ordered Mg0.5Cd0.5Te0.5S0.5 (#6), +3.6% shear strain between [001] and [010]; DFT-HSE06 (remark: without LO-TO splitting); highest Γ-point phonon frequency 331 cm-1
GaB2P3 (#156); vdW-DF3-opt2; elastic stiffness constant C44 85.84 GPa; ν (Hill average) 0.184; Vickers hardness (empirical model) 14.75 GPa; speed of sound (longitudinal, polycrystalline) 8.435 km/s; transverse acoustic velocity vT in polycrystalline form 5.249 km/s; Debye temperature ΘD from the average sound velocity 708.1 K
NbRuSi (#187); DFT-HSE06 (remark: without LO-TO splitting); highest Γ-point phonon frequency 368 cm-1
Y5ScSe3S3 (Cm); DFT-r2SCAN; average DOS within approximately ±0.4 eV of the Fermi level 0.248 states/eV per atom; highest Γ-point phonon frequency of the simulation cell 329.2 cm-1; ΔE_mix vs. R3m Sc2SeS and R3m Y2SeS 18.39 meV per atom
powellite (calcium molybdate); vdW-DF2; formation enthalpy -2.97 eV per atom [expt.: formation enthalpy -1541.4 kJ/mol (single crystal, 298 K)]
Cd6Te5Se (Cm), +1.5% biaxial strain in the (010) plane; DFT-HSE06; frequency of the lowest Γ-point optical mode (negative values denote imaginary frequencies) 29.27 cm-1
RbCaSbBr6 (P312); DFT (LDA) (remark: doubtful: it relaxed to a cell whose proportions differ from the given one's by over 8%; without LO-TO splitting); highest Γ-point phonon frequency 229 cm-1
LiSr2CuO4 (#123); r2SCAN+D4; electron effective mass m* 1.25 m_e
Ga2AlN2P (P3m1), +1% biaxial strain in the (11-20) plane; LAK; average DOS within approximately ±0.2 eV of the Fermi level 0.047 states/eV per atom
Mg6Hf2ZrIn3 (#12), at 8 GPa; DFT (LDA); calculated bandgap 0.00 eV
HfSc3Ti4P4 (#107); MACE-MPA-0 (machine-learned potential); formation enthalpy -1.15 eV per atom
Ti2AlN (#160); DFT-r2SCAN; product of resistivity and electron mean free path in the ab plane 12.70 10⁻¹⁶ Ω m²; ρλ along the c-axis 19.28 10⁻¹⁶ Ω m²
Hf2SnS6 (#164); HSE06+D3; calculated bandgap 1.99 eV
CaLaNiCu (#38); DFT-HSE06; formation enthalpy -0.17 eV per atom
RuCu2Al3 (#123); DFT-r2SCAN; ρλ along the c-axis 23.20 10⁻¹⁶ Ω m²
Ag2ZnSiS4 (Pc), -1% uniaxial strain along [001]; r2SCAN+D3(BJ); elastic strain energy 0.330 meV per atom; applied uniaxial stress (σ > 0 for tension) -0.505 GPa